Calculations on Zn3CdS2Te2(11-20) surface in P3m1 (slab thickness = 6.2 Å) with PET-MAD-S 1.6 (machine-learned potential) yield a surface energy of 0.35 J/m².
Calculations on In2CoTi6 in P-62m with PBEsol yield a density of states within about 0.4 eV of the Fermi level of 1.264 states/eV per atom.
With PBEsol, we obtain for Cr incorporated on the Si sublattice (CrSi) in magnesium orthosilicate (Mg2SiO4) in Cmc21 (1 of 6 replaced) a calculated gap between filled and empty levels of 0.135 eV.
Calculations on the (001) surface of PtSbAs in P21/c (9.4 Å film) with PET-OMAD-S (machine-learned potential) yield a surface energy of 0.81 J/m².
With optB86b-vdW, we obtain for BiNiSe(001) surface in P213 (slab thickness = 12.3 Å) a density of states within about 0.2 eV of the Fermi level of 0.543 states/eV per atom.
Calculations on Ni16RhIrTa4 in P-1 with GAM (remark: doubtful: it includes the strain energy of another functional's geometry) yield an energy of mixing from Ta2RhNi8 and Ta2IrNi8 in the C2/m structure of -0.204 meV/atom.
With HSE06, we obtain for the (10-10) surface of kotulskite (PdTe) in P63/mmc (14.4 Å film) a density of states within about 0.2 eV of the Fermi level of 0.331 states/eV per atom.
Calculations on WTaSi4(101) surface in P4/mmm (slab thickness = 12.0 Å) with SOGGA yield a calculated band gap of 0.00 eV.
Calculations on the (10-10) surface of Sc2CoAl3 in P63/mmc (4.5 Å film) with PBEsol yield a surface energy of 1.59 J/m².
Calculations on a neutral W-on-Si antisite (site 1 of 2) in W2TiSi2C5 in R3m (40-atom cell) with PBEsol yield a density of states within about 0.4 eV of the Fermi level of 0.397 states/eV per atom.
With PBEsol+DMFT, we obtain for Ti5S4(110) surface in I4/m (slab thickness = 6.6 Å) a largest lasting moment of a d shell in the paramagnet of 0.154 μB, a largest instantaneous moment of a d shell of 1.643 μB and a mass enhancement of the quasiparticles of 1.235.
Calculations on CoScC2(100) surface in P4/nmm (slab thickness = 15.0 Å) with HISS (remark: doubtful: it includes the strain energy of another functional's geometry) yield a surface energy of 2.37 J/m².
Calculations on Hf3Zn2In in P4/mmm with HSE12s yield a calculated band gap of 0.00 eV.
With vdW-DF, we obtain for Ge substituting for Ga (4-fold site) in CaCoGa4 in Cmcm (12.5% Ge) a density of states within about 0.4 eV of the Fermi level of 0.544 states/eV per atom.
Calculations on S incorporated on the O sublattice (SO) in Eu2OI2 in Ibam (1 of 6 replaced) with r2SCANh yield a calculated widest gap near the Fermi level of 0.796 eV, a calculated gap between filled and empty levels of 0.796 eV, a net spin moment of the cell of 84 μB and a largest spin moment on one atom of 6.801 μB.
Calculations on AgHfGe2 in P4/nmm with r2SCAN yield a formation energy of -0.28 eV per atom.
With r2SCAN, we obtain for a neutral Pd antisite on the Cu site (PdCu) in Cu2Pd9Co in P4/mmm (48-atom host supercell) (remark: not the ground state; doubtful) a net spin moment of the cell of 16.84 μB.
With PBEsol, we obtain for Li2HgSiSe4 in I-42m a calculated widest gap near the Fermi level of 1.249 eV and a calculated gap between filled and empty levels of 1.249 eV.
With r2SCAN, we obtain for the (11-20) surface of BaPdAs in P-6m2 (6.5 Å film) a density of states within about 0.2 eV of the Fermi level of 0.994 states/eV per atom.
With r2SCAN+SOC, we obtain for Ag7CuRh in Imm2 (remark: doubtful: it includes the strain energy of another functional's geometry) an energy of mixing from RhCu8 and RhAg8 in the I4/mmm structure of 41.18 meV/atom.
With HSE06, we obtain for Y incorporated on the Sc sublattice (YSc) in AlGaScN3 in Cmc21 (1 of 4 replaced) a calculated widest gap near the Fermi level of 3.994 eV and a calculated gap between filled and empty levels of 3.994 eV.
With r2SCAN, we obtain for AlGaIn2Te4 in C2 a lattice constant a of 9.170 Å, a lattice constant b of 10.48 Å, a lattice constant c of 7.246 Å, a density of 5.135 g/cm³, a mean distance to the nearest neighbour of 2.803 Å and a β of the conventional cell of 129.0 °.
With SevenNet-0 (machine-learned potential), we obtain for manganese disilicide (MnSi2) in I4/mmm an elastic constant C44 of 83.06 GPa and a Poisson's ratio (Hill average) of 0.349.
With PBEsol, we obtain for LaSnSbO6 in P312 a static dielectric constant of 14.2.